DFT results

MgSi2O5 in Cmme was studied in DD-r²SCANH, where its theoretical energy gap equals 9.72 eV.
Within DFT-r2SCAN, BaMgTaN3 in Cmcm is found to have a theoretical energy gap of 1.97 eV.
Within DFT-r2SCAN, Ti₃Sn₂O₈ in R-3m is found to have a theoretical energy gap of 1.58 eV.
Tl₂Pb₂ZrTe₅ in P4₁ was studied in DFT-HSE06, where its theoretical energy gap equals 1.06 eV.
Within DFT-r2SCAN, Ti₆Ni₁₆Si₇ G-phase is found to have a theoretical energy gap of 0.00 eV.
Within DFT-HSE06, TmCuO2 in R-3m (remark: 4f levels left out) is found to have a theoretical energy gap of 3.97 eV.
Within DFT-HSE06, monoclinic indium orthoniobate is found to have a theoretical energy gap of 4.81 eV.
Within DFT-r2SCAN, TaNbVIr₃Ge₃ in Imm2 is found to have a theoretical energy gap of 0.73 eV.
Within DFT-HSE06, LiAgCdSnSe₄ in I-4 is found to have a theoretical energy gap of 1.51 eV.
Within DFT-HSE06, aluminum(III) oxide in Pnma is found to have a theoretical energy gap of 6.69 eV. Experimentally, Al2O3 (phase not stated) has a band gap of 8.7 eV.
CuZn2AlTe4 in I-4 was studied in DFT-r2SCAN, where its theoretical energy gap equals 1.53 eV.
Within DFT-HSE06, Cs₂AuPO₄ in C2/m is found to have a theoretical energy gap of 3.08 eV.